Calculated properties

At the r2SCAN meta-GGA level, the Cu_Zn–Ga_Zn center in wurtzite ZnO (charge 0) shows a Bader effective charge of an individual O atom at a distance of 3.4 Å from the defect center of -1.24 e, a Bader effective charge of an individual Zn atom at a distance of 3.5 Å from the defect center of 1.27 e, a Bader effective charge of an individual O atom at a distance of 3.5 Å from the defect center of -1.29 e, a Bader effective charge of an individual Zn atom at a distance of 4.0 Å from the defect center of 1.26 e, a mean Bader charge on 2 Zn atoms at 4.1 Å from the defect centre of 1.27 e and a Bader effective charge of an individual Zn atom at a distance of 4.3 Å from the defect center of 1.27 e.

At the r2SCAN meta-GGA level, H interstitial in 1:1:2 (In:Ga:Zn) amorphous In-Ga-Zn oxide (charge +1, as a hydroxyl whose O is bonded to Zn at 1.97 Å, In at 2.13 Å, with the next O 1.75 Å from H) (remark: a learned potential made the glass; this method's wavenumbers just missed their lab check) shows an ω(O-H), harmonic stretch of 3281 1/cm.

At the harmonic transition-state theory on r²SCAN+rVV10//rev-vdW-DF2 level, *Ti(CH₃)Cl₃ + *AlCl₂ → *Ti(CH₃)Cl₂ + *AlCl₃ on Al-terminated Al₃Ti(110) (remark: the same calculation in rev-vdW-DF2 missed its lab check on barriers; may include the slab's own magnetism) shows a log10 of the forward reaction rate per site in s⁻¹ at unit coverages and 200 °C of 9.4, a log10 of the forward reaction rate per site in s⁻¹ at unit coverages and 300 °C of 10.0, a log10 of the forward reaction rate per site in s⁻¹ at unit coverages and 400 °C of 10.4 and a log10 k_b (s⁻¹ per site, unit coverages) at 300 °C of 10.2.

According to rev-vdW-DF2//r²SCAN+rVV10, the reaction Ge-H* + SiH(NMe2)3 → Ge-SiH(NMe2)2* + HNMe2 (ligand exchange on a hydrogen-ended surface) on 2×1-reconstructed Ge(100) with each dimer atom terminated by one H (1.28 nm² cell) (remark: not checked against measurements) has an E_a (relative to the adsorbed state) of 0.69 eV, a transition-state energy relative to the separated reactants of 0.17 eV and an E_a,rev (from adsorbed products) of 0.15 eV.